Relaxed structures from a DFT study of these cases:
- a Si vacancy with added H near the interface of Si3N4 on Si(001)
- a Si vacancy near the interface of Si3N4 on Si(001)

They can include metastable forms and reference structures, such as a clean host or a free molecule. Learned potentials proposed many of the starting structures, and made any amorphous part.

A periodic cell (H19N72Si162, charge -2, net moment 1 μB), relaxed in r2SCAN:
253
Lattice="11.5491 0 0 0 11.5491 0 0.5542 0.4135 28.1478" pbc="T T T"
N 6.878 3.538 0.029
Si 6.572 8.953 0.023
N 11.415 5.033 0.107
N 6.57 10.64 0.119
H 0.119 5.998 0.281
N 4.049 3.932 0.465
N 4.167 0.226 0.571
Si 9.726 0.463 0.787
Si 9.926 4.571 0.979
Si 9.73 8.479 0.954
Si 2.491 3.457 1.143
Si 5.652 3.799 1.209
Si 2.557 11.517 1.229
Si 2.827 7.719 1.321
Si 5.657 11.412 1.405
Si 5.224 7.835 1.534
Si 9.974 2.372 2.212
Si 2.135 5.659 2.342
Si 9.779 6.4 2.376
Si 5.893 5.809 2.505
Si 9.644 10.207 2.477
Si 6.002 1.914 2.571
Si 2.173 9.632 2.567
Si 2.275 1.8 2.7
Si 5.725 9.675 2.923
Si 8.044 2.156 3.721
Si 0.193 6.051 3.702
Si 0.208 2.142 3.784
Si 7.882 6.048 3.77
Si 0.11 9.874 3.764
Si 3.975 5.767 3.886
Si 7.836 9.841 3.945
Si 4.153 1.923 4.05
Si 3.848 9.727 4.213
Si 0.191 4.099 5.109
Si 7.937 4.072 5.114
Si 0.176 7.919 5.145
Si 0.173 0.215 5.191
Si 7.901 0.261 5.222
Si 7.859 7.881 5.241
Si 4.053 3.919 5.298
Si 3.955 7.695 5.317
Si 4.01 0.113 5.487
Si 9.836 4.044 6.515
Si 9.817 0.166 6.597
Si 2.07 4.019 6.566
Si 6.025 4.019 6.557
Si 2.029 7.836 6.619
Si 5.935 7.83 6.598
Si 9.816 7.848 6.556
Si 2.02 0.19 6.688
Si 6.016 0.174 6.678
Si 9.819 2.134 7.917
Si 9.822 5.932 7.936
Si 2.046 2.138 7.989
Si 5.98 2.131 7.976
Si 2.062 5.918 7.964
Si 5.972 5.919 7.954
Si 5.973 9.747 7.973
Si 2.072 9.757 7.981
Si 9.811 9.757 7.954
Si 4.016 2.136 9.3
Si 7.911 2.126 9.311
Si 4.019 5.939 9.291
Si 7.891 5.927 9.303
Si 11.719 5.912 9.344
Si 7.884 9.728 9.337
Si 4.025 9.762 9.312
Si 11.693 2.13 9.354
Si 11.72 9.731 9.358
Si 4.021 0.169 10.609
Si 7.889 0.167 10.611
Si 11.72 0.157 10.64
Si 4.009 4.05 10.686
Si 7.877 4.041 10.703
Si 11.724 4.037 10.749
Si 4.025 7.83 10.702
Si 7.876 7.799 10.721
Si 11.733 7.8 10.751
Si 5.952 0.198 11.944
Si 2.109 0.182 11.976
Si 9.796 11.655 11.976
Si 5.924 4.042 12.053
Si 2.125 4.051 12.106
Si 9.787 4.052 12.074
Si 2.128 7.811 12.125
Si 5.938 7.795 12.093
Si 9.789 7.773 12.097
Si 9.79 2.052 13.265
Si 2.084 9.828 13.345
Si 6 9.828 13.279
Si 2.146 2.078 13.376
Si 5.858 2.091 13.353
Si 9.806 9.738 13.361
Si 2.147 5.908 13.6
Si 5.89 5.877 13.553
Si 9.791 5.901 13.564
Si 7.848 1.997 14.549
Si 11.708 2.04 14.587
Si 4.076 9.945 14.576
Si 7.879 9.723 14.698
Si 11.712 9.762 14.724
Si 4 2.111 14.861
Si 7.817 5.823 14.92
Si 11.738 5.928 14.942
Si 4.046 5.858 15.107
Si 4.154 8.129 15.959
Si 7.904 11.707 15.961
Si 11.668 11.736 15.991
Si 7.873 3.722 16.094
Si 11.714 3.832 16.071
Si 4.073 11.701 16.131
Si 7.809 7.839 16.161
Si 0.339 7.94 16.227
Si 3.947 3.77 16.605
H 1.418 11.755 16.693
H 9.648 9.775 17.086
Si 9.76 0.698 17.305
Si 9.821 3.163 17.29
Si 9.796 8.293 17.297
Si 2.428 8.629 17.402
Si 6.059 11.657 17.405
Si 5.931 8.483 17.461
Si 6.155 3.198 17.642
Si 1.718 3.332 17.778
N 2.228 10.086 18.175
N 6.141 10.083 18.179
N 6.294 1.525 18.465
N 1.396 1.855 18.479
N 2.79 7.337 18.541
N 5.675 7.328 18.738
H 6.389 6.607 18.79
N 9.808 4.008 18.883
N 6.644 4.317 18.948
N 1.293 4.652 18.943
H 11.595 7.256 18.949
H 6.906 10.04 18.864
Si 4.187 6.8 19.404
N 11.202 9.928 19.424
Si 10.014 11.192 19.437
N 4.013 5.073 19.468
Si 1.389 7.369 19.554
Si 9.908 8.75 19.598
Si 1.39 10.179 19.627
Si 8.23 4.07 19.667
Si 11.342 4.275 19.776
Si 0.803 1.442 19.989
N 8.809 10.102 20.113
Si 6.428 1.683 20.219
Si 5.365 4.285 20.196
N 10.701 0.884 20.33
Si 2.436 4.922 20.274
H 10.064 1.649 20.517
N 7.825 2.632 20.632
N 1.674 8.784 20.556
N 5.108 2.69 20.703
N 0.513 2.985 20.715
N 1.671 11.579 20.707
N 1.754 6.375 20.859
H 4.012 10.21 20.871
N 9.334 7.79 20.977
H 6.158 8.668 21.028
N 8.382 5.072 21.079
N 4.186 7.172 21.189
N 10.942 5.111 21.291
N 6.012 0.568 21.521
Si 2.611 7.768 21.519
H 6.508 5.78 21.605
Si 8.385 9.24 21.566
N 5.782 5.078 21.685
Si 9.592 6.176 21.664
N 6.655 9.235 21.715
N 3.077 4.39 21.829
N 4.005 10.396 21.877
Si 8.29 3.619 21.995
Si 11.249 3.537 22.069
Si 4.883 1.793 22.154
Si 4.282 5.705 22.204
Si 2.646 11.484 22.152
Si 5.715 10.574 22.274
N 3.175 1.58 22.385
N 9.78 2.824 22.402
H 11.618 8.698 22.376
Si 2.497 3.113 22.832
H 11.027 11.623 22.785
N 11.334 8.001 23.057
N 2.447 8.084 23.121
N 0.815 3.07 23.249
N 8.979 9.565 23.221
N 9.28 6.449 23.408
N 7.98 3.834 23.72
N 5.448 2.039 23.818
Si 9.834 8.11 23.803
N 2.102 10.851 23.778
N 10.9 11.56 23.798
N 8.229 0.962 23.859
Si 9.1 2.441 23.907
N 4.222 5.952 23.922
Si 1.13 7.447 23.921
N 6.067 10.826 23.996
N 1.361 5.804 24.111
H 4.44 7.935 24.242
Si 9.243 11.1 24.16
Si 2.682 9.272 24.296
Si 6.594 0.887 24.431
N 3.085 3.533 24.379
H 0.588 5.291 24.518
Si 8.394 5.356 24.467
Si 2.83 5.206 24.742
N 4.311 8.832 24.703
Si 0.814 11.548 24.746
Si 11.976 2.747 24.854
N 7.04 6.316 24.891
Si 5.496 5.645 25.015
N 10.266 2.522 25.089
Si 4.471 2.803 25.06
N 1.427 8.445 25.326
Si 5.568 9.781 25.276
N 1.295 1.491 25.539
N 10.112 8.405 25.541
N 5.249 4.142 25.794
N 8.825 10.847 25.847
N 11.943 4.085 25.926
N 9.122 4.92 26.008
N 11.898 10.724 26.127
N 6.587 1.011 26.185
Si 11.679 9.045 26.24
N 3.935 1.738 26.316
Si 10.299 3.743 26.251
N 6.996 8.847 26.284
Si 8.837 9.233 26.338
Si 6.769 7.083 26.444
N 2.821 5.336 26.493
N 4.768 10.584 26.525
N 5.197 6.522 26.58
Si 2.314 1.721 26.932
Si 5.048 0.641 26.993
H 4.031 10.051 26.966
Si 8.013 11.941 27.019
Si 4.449 5.062 27.068
Si 1.424 4.578 27.165
H 10.22 3.279 27.635
Si 8.591 5.101 27.676
N 7.787 6.594 27.699
Si 12.008 11.082 27.803
N 9.038 1.33 27.903
N 2.064 3.181 27.944
H 2.994 8.313 28.04
N 11.616 9.258 28.015
N 2.049 11.884 27.988
H 7.774 2.985 28.116
H 8.393 7.324 28.064
N 8.858 9.006 28.052

A periodic cell (H19N72Si162, charge -3), relaxed in r2SCAN:
253
Lattice="11.5491 0 0 0 11.5491 0 0.5542 0.4135 28.1478" pbc="T T T"
N 6.868 3.537 0.026
Si 6.573 8.947 0.03
N 11.403 5.034 0.092
N 6.567 10.635 0.119
H 0.129 5.986 0.303
N 4.042 3.941 0.458
N 4.162 0.216 0.566
Si 9.722 0.459 0.793
Si 9.921 4.568 0.979
Si 9.732 8.473 0.952
Si 2.483 3.466 1.143
Si 5.644 3.803 1.212
Si 2.55 11.521 1.232
Si 2.821 7.727 1.329
Si 5.651 11.41 1.409
Si 5.218 7.835 1.54
Si 9.965 2.373 2.22
Si 2.128 5.667 2.352
Si 9.773 6.398 2.377
Si 5.886 5.809 2.515
Si 9.64 10.202 2.476
Si 5.988 1.919 2.579
Si 2.163 9.64 2.571
Si 2.264 1.81 2.701
Si 5.717 9.675 2.928
Si 8.031 2.163 3.733
Si 0.182 6.053 3.713
Si 0.196 2.149 3.797
Si 7.875 6.05 3.778
Si 0.101 9.879 3.773
Si 3.966 5.772 3.899
Si 7.829 9.844 3.95
Si 4.137 1.932 4.06
Si 3.838 9.733 4.218
Si 0.174 4.109 5.132
Si 7.926 4.079 5.133
Si 0.16 0.219 5.203
Si 7.89 0.263 5.231
Si 0.165 7.922 5.157
Si 4.036 3.925 5.318
Si 3.938 7.703 5.33
Si 7.847 7.886 5.252
Si 3.996 0.118 5.497
Si 9.818 4.059 6.548
Si 9.804 0.172 6.611
Si 2.053 4.026 6.591
Si 6.011 4.028 6.578
Si 2.014 7.838 6.636
Si 5.918 7.838 6.611
Si 9.804 7.855 6.569
Si 2.006 0.191 6.703
Si 6.003 0.179 6.69
Si 9.808 2.137 7.936
Si 2.032 2.139 8.008
Si 5.969 2.135 7.995
Si 2.037 5.926 7.993
Si 5.945 5.934 7.977
Si 9.797 5.958 7.973
Si 2.058 9.76 7.999
Si 5.957 9.754 7.992
Si 9.795 9.762 7.972
Si 4.002 2.136 9.319
Si 7.902 2.131 9.334
Si 3.992 5.949 9.325
Si 7.854 5.963 9.337
Si 4.007 9.768 9.336
Si 11.679 2.129 9.376
Si 11.696 5.923 9.385
Si 7.869 9.738 9.36
Si 11.703 9.734 9.379
Si 4.005 0.173 10.637
Si 7.877 0.168 10.641
Si 11.709 0.157 10.664
Si 3.989 4.05 10.709
Si 7.874 4.061 10.703
Si 3.988 7.846 10.742
Si 11.714 4.036 10.776
Si 7.819 7.835 10.78
Si 11.706 7.818 10.795
Si 2.091 0.189 12.006
Si 5.939 0.218 11.97
Si 5.927 4.055 12.04
Si 9.787 11.66 12.006
Si 2.109 4.016 12.141
Si 9.771 4.047 12.094
Si 9.752 7.79 12.134
Si 2.102 7.835 12.185
Si 5.868 7.859 12.178
Si 9.809 2.047 13.306
Si 5.845 2.128 13.344
Si 2.196 2.051 13.438
Si 9.769 9.756 13.413
Si 2.063 9.863 13.414
Si 5.874 9.91 13.402
Si 5.876 5.874 13.548
Si 2.149 5.888 13.611
Si 9.782 5.901 13.582
Si 7.829 1.981 14.544
Si 11.732 1.988 14.629
Si 7.817 9.754 14.729
Si 11.675 9.84 14.768
Si 3.957 10.141 14.783
Si 4.075 1.839 14.875
Si 7.8 5.811 14.924
Si 11.742 5.909 14.958
Si 4.056 5.771 15.103
Si 4.202 8.086 15.856
Si 7.661 11.719 16.003
Si 7.847 3.706 16.094
Si 11.709 3.806 16.082
Si 11.593 11.764 16.107
Si 7.794 7.835 16.151
Si 0.318 7.961 16.201
Si 3.961 3.619 16.516
H 2.509 0.707 16.556
Si 3.444 11.182 16.945
H 9.621 9.782 17.083
Si 9.596 0.695 17.264
Si 9.794 3.148 17.273
Si 9.784 8.299 17.277
Si 2.469 8.487 17.29
Si 5.921 8.446 17.457
Si 5.79 11.617 17.488
Si 6.124 3.155 17.637
Si 1.763 3.324 17.748
N 2.479 10.096 18.053
N 6.118 10.028 18.227
N 6.227 1.495 18.498
N 1.511 1.841 18.49
N 2.788 7.285 18.5
H 6.342 6.487 18.672
N 5.681 7.261 18.713
H 6.976 10.018 18.79
N 9.802 3.996 18.877
N 6.629 4.294 18.944
N 1.293 4.645 18.931
H 11.574 7.247 18.933
N 11.299 9.945 19.267
Si 10.063 11.202 19.343
Si 4.194 6.762 19.38
N 4 5.047 19.474
Si 1.387 7.33 19.502
Si 1.468 10.209 19.539
Si 9.988 8.745 19.566
Si 8.222 4.059 19.651
Si 11.338 4.262 19.753
Si 0.849 1.445 19.963
N 8.932 10.095 20.111
Si 6.419 1.681 20.225
Si 5.363 4.275 20.196
N 10.766 0.857 20.281
Si 2.422 4.909 20.273
N 1.75 8.792 20.419
H 10.122 1.614 20.484
N 7.825 2.623 20.624
N 1.75 11.567 20.646
N 5.111 2.694 20.735
N 0.526 2.975 20.698
N 1.744 6.385 20.84
H 6.236 8.742 20.925
H 4.05 10.18 20.871
N 9.39 7.783 20.953
N 8.386 5.066 21.067
N 4.184 7.168 21.161
N 10.95 5.094 21.279
N 6.021 0.571 21.535
Si 2.617 7.78 21.466
Si 8.448 9.241 21.538
H 6.497 5.795 21.588
Si 9.605 6.165 21.646
N 5.781 5.085 21.68
N 6.711 9.256 21.668
N 3.062 4.396 21.832
N 4.037 10.38 21.874
Si 8.3 3.609 21.979
Si 11.255 3.522 22.051
Si 2.68 11.475 22.133
Si 4.894 1.79 22.17
Si 4.276 5.708 22.19
Si 5.751 10.569 22.266
N 3.182 1.572 22.385
N 9.788 2.804 22.386
H 11.605 8.758 22.43
Si 2.5 3.107 22.828
H 11.026 11.631 22.779
N 11.33 7.997 23.04
N 2.429 8.113 23.065
N 0.819 3.059 23.238
N 8.997 9.557 23.213
N 9.288 6.44 23.397
N 7.991 3.826 23.704
N 5.452 2.029 23.831
Si 9.835 8.098 23.802
N 2.109 10.856 23.753
N 10.907 11.557 23.792
N 8.236 0.954 23.858
Si 9.107 2.434 23.895
N 4.218 5.959 23.91
Si 1.137 7.448 23.89
N 6.086 10.81 23.991
N 1.367 5.807 24.091
H 4.439 7.929 24.221
Si 9.25 11.092 24.159
Si 2.686 9.275 24.267
Si 6.602 0.876 24.434
N 3.091 3.531 24.374
H 0.591 5.302 24.504
Si 8.396 5.348 24.456
Si 2.831 5.205 24.732
N 4.311 8.829 24.676
Si 0.825 11.55 24.736
Si 11.98 2.748 24.845
N 7.042 6.311 24.879
Si 5.494 5.647 25.004
N 10.271 2.521 25.078
Si 4.473 2.8 25.064
N 1.435 8.447 25.294
Si 5.569 9.77 25.268
N 1.301 1.493 25.531
N 10.117 8.399 25.536
N 5.246 4.146 25.787
N 8.831 10.839 25.844
N 11.944 4.09 25.91
N 9.117 4.91 26.001
N 11.915 10.72 26.116
N 6.589 0.999 26.184
Si 10.301 3.741 26.243
Si 11.688 9.041 26.227
N 3.937 1.736 26.316
N 6.996 8.842 26.274
Si 8.84 9.225 26.337
Si 6.771 7.08 26.434
N 2.817 5.341 26.481
N 4.761 10.578 26.508
N 5.195 6.527 26.565
Si 2.315 1.723 26.931
Si 5.046 0.631 26.993
H 4.029 10.043 26.956
Si 8.015 11.934 27.023
Si 4.446 5.069 27.063
Si 1.421 4.582 27.157
H 10.234 3.273 27.625
Si 8.588 5.094 27.672
N 7.787 6.589 27.686
Si 12.008 11.081 27.797
N 9.041 1.326 27.897
N 2.063 3.186 27.933
H 2.99 8.316 28.046
N 8.857 9.001 28.049
N 11.614 9.255 28
N 2.047 11.887 27.983
H 7.762 2.983 28.12
H 8.387 7.317 28.063

A periodic cell (H19N72Si162, charge -3), relaxed in r2SCAN:
253
Lattice="11.5491 0 0 0 11.5491 0 0.5542 0.4135 28.1478" pbc="T T T"
N 6.854 3.521 0.017
Si 6.566 8.935 0.03
N 11.397 5.003 0.057
N 6.561 10.625 0.11
H 0.119 5.961 0.248
N 4.037 3.917 0.447
N 4.163 0.218 0.557
Si 9.715 0.447 0.788
Si 9.927 4.543 0.969
Si 9.721 8.457 0.962
Si 2.475 3.451 1.129
Si 5.638 3.793 1.21
Si 2.552 11.515 1.225
Si 2.829 7.722 1.331
Si 5.652 11.408 1.402
Si 5.221 7.827 1.544
Si 9.97 2.364 2.215
Si 2.139 5.662 2.348
Si 9.779 6.381 2.368
Si 5.894 5.803 2.512
Si 9.639 10.198 2.475
Si 5.994 1.917 2.576
Si 2.175 9.637 2.575
Si 2.269 1.806 2.695
Si 5.728 9.676 2.924
Si 8.038 2.172 3.73
Si 0.196 6.061 3.703
Si 0.207 2.156 3.787
Si 7.884 6.053 3.779
Si 0.112 9.889 3.766
Si 3.977 5.782 3.9
Si 7.835 9.853 3.954
Si 4.146 1.947 4.054
Si 3.854 9.738 4.223
Si 0.197 4.117 5.122
Si 7.941 4.088 5.141
Si 0.178 0.232 5.195
Si 7.905 0.278 5.232
Si 0.184 7.933 5.151
Si 4.061 3.942 5.326
Si 3.965 7.711 5.346
Si 7.866 7.895 5.259
Si 4.013 0.134 5.49
Si 9.848 4.074 6.54
Si 9.829 0.197 6.603
Si 2.074 4.047 6.591
Si 6.036 4.054 6.602
Si 2.032 7.862 6.639
Si 5.949 7.855 6.637
Si 9.831 7.878 6.568
Si 2.025 0.216 6.695
Si 6.018 0.207 6.687
Si 9.837 2.158 7.93
Si 2.057 2.162 8.006
Si 5.992 2.153 8.006
Si 2.067 5.952 7.995
Si 5.994 5.955 8.018
Si 9.839 5.974 7.959
Si 2.08 9.793 7.995
Si 5.984 9.793 7.994
Si 9.832 9.796 7.957
Si 4.023 2.164 9.327
Si 7.939 2.156 9.333
Si 4.015 5.985 9.339
Si 4.027 9.81 9.335
Si 7.912 9.795 9.341
Si 11.707 2.163 9.379
Si 7.938 5.986 9.366
Si 11.727 5.965 9.386
Si 11.732 9.786 9.382
Si 4.025 0.208 10.653
Si 7.937 0.209 10.658
Si 11.745 0.205 10.688
Si 4.01 4.079 10.715
Si 7.928 4.061 10.734
Si 4.012 7.897 10.745
Si 11.739 4.073 10.775
Si 7.915 7.908 10.759
Si 11.746 7.871 10.788
Si 5.981 0.246 11.95
Si 2.119 0.234 12.048
Si 5.958 4.098 12.032
Si 2.122 4.084 12.142
Si 9.832 4.056 12.138
Si 5.955 7.891 12.087
Si 9.844 11.716 12.056
Si 2.116 7.909 12.193
Si 9.827 7.92 12.161
Si 5.907 2.158 13.321
Si 5.99 9.898 13.317
Si 9.916 2.067 13.414
Si 2.186 2.128 13.46
Si 5.904 5.957 13.486
Si 9.761 5.987 13.513
Si 2.092 9.922 13.479
Si 9.922 9.868 13.536
Si 2.136 5.964 13.605
Si 7.877 2.035 14.545
Si 7.889 9.777 14.705
Si 4.097 10.121 14.669
Si 0.292 2.015 14.85
Si 4.099 2.127 14.853
Si 7.798 5.89 14.884
Si 11.676 6.015 14.883
Si 4.079 5.972 15.044
Si 11.819 9.993 15.046
Si 4.123 8.209 15.945
Si 7.774 11.746 15.957
Si 7.84 3.792 16.055
Si 11.614 3.966 16.051
Si 7.76 7.886 16.15
Si 11.848 7.946 16.242
Si 3.782 0.292 16.273
Si 4.079 3.926 16.45
Si 11.721 0.421 16.662
H 9.587 9.763 17.18
Si 9.744 3.189 17.266
Si 1.916 4.457 17.304
Si 9.745 8.269 17.295
Si 5.887 11.71 17.338
Si 9.522 0.728 17.393
Si 2.365 8.56 17.391
Si 5.877 8.533 17.456
Si 6.152 3.233 17.616
H 1.863 0.927 18.16
N 2.065 9.991 18.173
N 6.035 10.141 18.156
N 0.843 0.991 18.265
N 6.232 1.563 18.43
N 2.764 7.308 18.57
N 5.657 7.372 18.748
N 9.765 4.048 18.843
H 6.39 6.669 18.797
H 6.812 10.122 18.827
N 6.633 4.33 18.952
N 1.319 4.623 18.961
H 11.572 7.196 18.964
Si 4.186 6.809 19.407
N 4.014 5.079 19.47
N 11.067 9.88 19.477
Si 9.801 11.091 19.471
Si 1.358 7.351 19.578
Si 9.819 8.65 19.6
Si 1.257 10.112 19.626
Si 8.21 4.061 19.659
Si 11.317 4.212 19.677
Si 0.487 1.167 19.995
N 8.648 9.946 20.094
Si 6.398 1.667 20.176
Si 5.362 4.274 20.191
Si 2.454 4.933 20.283
N 10.445 0.701 20.508
N 0.405 2.805 20.504
N 7.808 2.601 20.603
N 1.609 8.757 20.587
H 9.837 1.483 20.723
N 5.098 2.679 20.703
N 1.566 11.521 20.723
H 3.984 10.203 20.831
N 1.741 6.358 20.884
N 9.309 7.698 21.002
H 6.09 8.615 21.047
N 8.389 5.02 21.095
N 10.967 4.998 21.229
N 4.169 7.164 21.193
N 5.99 0.525 21.479
Si 2.592 7.759 21.527
H 6.512 5.759 21.609
Si 8.315 9.129 21.586
N 5.775 5.067 21.68
Si 9.622 6.091 21.669
N 3.072 4.354 21.811
N 6.585 9.149 21.764
N 3.965 10.368 21.841
Si 11.246 3.406 21.947
Si 8.283 3.558 21.981
Si 4.88 1.751 22.132
Si 2.606 11.445 22.144
Si 4.277 5.694 22.197
N 3.17 1.532 22.348
Si 5.679 10.536 22.26
N 9.773 2.759 22.372
H 11.6 8.658 22.365
Si 2.507 3.064 22.801
H 11 11.523 22.771
N 0.815 2.981 23.144
N 11.325 7.962 23.051
N 2.441 8.061 23.13
N 8.945 9.49 23.221
N 9.317 6.367 23.417
N 7.984 3.77 23.706
N 8.219 0.91 23.839
N 5.437 2.005 23.795
Si 9.828 8.051 23.806
N 2.084 10.817 23.771
N 10.879 11.488 23.786
Si 9.104 2.381 23.884
N 4.216 5.92 23.909
Si 1.122 7.417 23.919
N 6.039 10.8 23.98
N 1.361 5.771 24.075
Si 9.22 11.039 24.149
H 4.426 7.909 24.243
Si 2.668 9.244 24.307
Si 6.583 0.855 24.418
N 3.066 3.494 24.354
H 0.581 5.252 24.461
Si 8.401 5.288 24.463
Si 2.822 5.173 24.72
N 4.299 8.805 24.704
Si 0.792 11.511 24.739
Si 11.988 2.716 24.784
N 7.05 6.265 24.871
N 10.283 2.478 25.048
Si 4.459 2.766 25.039
Si 5.498 5.607 24.997
N 1.412 8.412 25.328
Si 5.561 9.752 25.271
N 1.29 1.461 25.501
N 10.103 8.369 25.54
N 5.234 4.105 25.769
N 8.809 10.81 25.836
N 11.955 4.053 25.86
N 9.119 4.845 26.003
N 11.889 10.697 26.128
N 6.581 0.986 26.167
Si 10.319 3.687 26.227
Si 11.666 9.017 26.246
N 3.924 1.703 26.291
N 6.987 8.813 26.267
Si 8.825 9.198 26.336
Si 6.775 7.048 26.424
N 2.816 5.31 26.464
N 4.765 10.559 26.518
N 5.201 6.486 26.554
Si 2.303 1.693 26.909
Si 5.043 0.617 26.985
Si 4.442 5.033 27.049
H 4.046 10.019 26.981
Si 8.008 11.916 27.01
Si 1.416 4.547 27.126
H 10.299 3.238 27.617
Si 8.591 5.06 27.668
N 7.804 6.563 27.666
Si 11.999 11.061 27.806
N 9.041 1.31 27.876
N 2.058 3.158 27.912
H 2.997 8.32 28.048
N 8.848 8.985 28.05
N 11.604 9.235 28.015
N 2.043 11.866 27.976
H 7.74 2.964 28.11
H 8.39 7.295 28.057
